Calculated properties

When orthorhombic titanium disilicide (Cmcm) (C49 phase (a < c < b setting), uniaxial tensile stress along [010], all other stress components relaxed) is calculated with r²SCAN, the volume change (at 26.2% tensile strain) is 17.3 % and the volume change (at 27.5% tensile strain) is 17.6 %. We ran optB88-vdW//rev-vdW-DF2 on the surface reaction ScBr2* + H* → ScBr* + HBr* on ScSi(010) (setting c < a < b) with a mixed Sc/Si surface termination (remark: this method puts whole depositions too far uphill) and found that its reaction energy (each species adsorbed separately) is 3.42 eV. We ran rev-vdW-DF2//r2SCAN+rVV10 on the removal of one surface atom as GaCl3(g) on bare In0.5Ga0.5As(110) following chlorine adsorption, 16.5 × 10¹⁴ cm⁻² Cl added (1.46 nm² surface cell) (remark: not checked against measurements; a rebuilt layer, which a real surface needn't reach; an upper bound; the alloy is an ordered stand-in) and found that its removal energy (at the easiest site found, with any ligands taken from the surface) is 0.71 eV. When an O atom (bonded to 2 In, 1 Ga and 1 Zn; 2.81 Å from the defect) at interstitial H (charge -1; as a hydroxyl; nearest metals Zn at 2.4 Å, Ga at 2.4 Å, Zn at 2.4 Å, Zn at 2.7 Å and Ga at 3.1 Å) in amorphous In-Ga-Zn-O (In:Ga:Zn = 2:1:3) is calculated with r²SCAN (remark: not checked against measurements; a learned potential made the glass; it may ionize in a larger cell; metals trap two of the electrons, and in HSE06 such forms are almost never as stable as charge +1; without the cell's charged background, about 0.2 eV higher per unit of positive charge; with the core hole its sign may differ), the initial-state O 1s binding-energy shift (relative to its element's mean in the defect-free film) is 0.14 eV and the initial-state O 1s binding-energy shift (relative to the same atom without the defect) is 0.18 eV. When an O atom (bonded to 3 In and 1 Zn; 2.86 Å from the defect) at an O vacancy (charge 0; the missing O was bonded to 4 In; nearest metals In at 1.9 Å, In at 2.2 Å, In at 2.3 Å, In at 2.7 Å and In at 3.9 Å) in amorphous In-Ga-Zn-O (In:Ga:Zn = 4:1:1) is calculated with LAK on r2SCAN geometries (remark: such values missed their lab check; a learned potential made the glass), the quadrupole coupling C_Q of ¹⁷O is 2.57 MHz. We ran HISS on Si on Al's site near the interface of Al2O3 on Si(001) (interface 2 (bottom Si(001) face against a-Al2O3), d = 1.6 Å into the Al2O3, site bonded to 4 O atoms) (remark: one site in one model; one charge is only metastable; the glass itself may hold the carrier; the same calculation in HSE06 missed its lab check) and found that its transition level above valence band of Si (+1/-1) is 1.86 eV. When a Ge-on-Y substitution adjacent to a Hf-on-Y substitution in cubic yttrium(III) oxide (Ia-3) (ground-state configuration in each charge state) is calculated with HSE06 (remark: the supercell may bias an open shell's anisotropy; not checked against measurements), the transition level above the valence band top at a hydrostatic volume change of -1.5% (-1/-2) is 5.156 eV, the transition level above the valence band top at a hydrostatic volume change of +1.5% (-1/-2) is 5.041 eV, the transition level above the valence band top at -2% biaxial strain in the (001) plane in the most favourable orientation (-1/-2) is 5.162 eV, the transition level above the valence band top at +2% biaxial strain in the (001) plane in the most favourable orientation (-1/-2) is 4.959 eV, the transition level above the valence band top at -1% strain under uniaxial stress along [110] in the most favourable orientation (-1/-2) is 5.107 eV and the transition level above the valence band top at +1% strain under uniaxial stress along [110] in the most favourable orientation (-1/-2) is 5.087 eV. When a N-on-O substitution in baddeleyite (zirconium oxide) (on O bonded to 4 Zr at 2.21 Å on average, magnetization 1 μB per cell at charge 0 and 0 μB per cell at charge -1, not the lowest-energy form at charge 0) is calculated with r²SCAN (remark: one charge is never the lowest (negative U); the host also self-traps holes; from an extrapolated curve; such barriers missed their lab check, and real ones can be far lower), the classical capture barrier from the configuration-coordinate curves (hole capture at charge -1) is 0.01 eV and the Marcus capture barrier (hole capture at charge -1) is 0.01 eV. When an O atom (bonded to 2 In and 2 Zn; 3.88 Å from the defect) at an O vacancy holding one H (charge -1; as H on metal; the missing O was bonded to 2 In and 2 Zn; nearest metals Zn at 1.9 Å, In at 2.1 Å, In at 2.3 Å, Zn at 2.7 Å and Zn at 3.2 Å) in a-In-Zn-O (cation ratio In:Zn = 1:2) is calculated with LAK on r2SCAN geometries (remark: such values missed their lab check; a learned potential made the glass; it may ionize in a larger cell; metals trap two of the electrons, and in HSE06 such forms are almost never as stable as charge +1), the quadrupole coupling C_Q of ¹⁷O is 1.40 MHz. We ran HISS on interstitial O near the interface of amorphous HfO2 on amorphous In2O3 (1.7 Å into the amorphous HfO2 from interface 2, bonded to 2 In + 1 O at charge +2, bonded to 2 Hf + 1 In at charge -2) (remark: one site in one model; a metastable level in HSE06; includes a wider rearrangement of the stack; the defect moves or rebonds away from this site; not converged with the cell's size; the same calculation in HSE06 missed its lab check) and found that its transition level above valence band of amorphous In2O3 (-1/-2) is 1.54 eV. When adsorbed CO on tetragonal WSi2(112) (Si termination, Si precoverage 14.5 nm⁻²) (surface cell area 1.24 nm²) is calculated with optB88-vdW//rev-vdW-DF2 (remark: the same calculation in rev-vdW-DF2 missed its lab check on clean surfaces; the surface itself rearranges; the search may have missed a lower arrangement of the layer), the adsorption energy (negative if bound) is -1.18 eV and the change in adsorption energy from the clean surface (positive if weaker) is -0.35 eV. When the reaction O-H* + NbCl5 → O-NbCl4* + HCl (first ligand exchange) on hydroxylated monoclinic HfO2(-111), with 2.3 terminal OH and 2.3 bridging OH per nm² (1.31 nm² supercell) is calculated with RPBE//r2SCAN+rVV10 (remark: r2SCAN+rVV10 missed its lab check on barriers; a surface atom is also pulled from its site; other bonds change too; the path ends above the lowest product, and the step's own rise may be far lower; the saddle covers only part of the step), the overall barrier (largest rise from any state to a later one, desorption included) is 0.79 eV. We ran RPBE on a supported Sn_2 cluster on bare TaC(100) (putative global minimum, unreacted with the surface) (remark: the same calculation in r2SCAN+rVV10 missed its lab check) and found that its binding energy per atom against isolated adatoms (positive if bound) is 0.07 eV, its energy to detach one atom as an isolated adatom is 0.14 eV and its binding energy per atom against free atoms (positive if bound) is 2.93 eV. We ran transition-state theory on r2SCAN+rVV10 with PBEsol's prefactor on a single Sn adatom on Ru(10-10) (remark: this method missed its lab check on barriers; the slab's magnetism may be an artefact) and found that its rate per path of hopping in the easiest direction (25 °C) is 2.2e+07 s⁻¹, its rate per path of hopping in the easiest direction (100 °C) is 2.4e+08 s⁻¹, its rate per path of hopping in the easiest direction (250 °C) is 3.6e+09 s⁻¹ and its rate per path of hopping in the easiest direction (400 °C) is 1.6e+10 s⁻¹. We ran PBEsol on tetragonal MoSi2(110) ∥ 3C-SiC(111) (Si-terminated) coincidence interface with Ru on an Si site (1 solute per 0.71 nm², 4:9 surface unit cell match, twist angle 0.1°, SiC strain -2% and -2.3%) (remark: not checked against measurements; an idealized interface, with no sites tried inside the SiC) and found that its segregation energy from a substitutional site in bulk MoSi2 (negative if bound) (most stable site) is -2.97 eV. We ran r2SCAN+rVV10 on the band of the O-H stretch of OH bonded to two Zn (one mode per cell) at the reacting site before the step O-H* + WF6 → O-WF5* + HF on amorphous InGaZnO4 with 6.9 OH per nm² (1.2 nm² cell) (remark: not checked against measurements; one small patch, and a learned potential made the glass) and found that its infrared intensity (per cell, field normal to the surface) is 14 km/mol.